Simulation summary

MoO9SeTe (Amm2) | DFT-PBE (remark: doubtful) | DOS within ~0.4 eV of E_F 0.281 states/eV per atom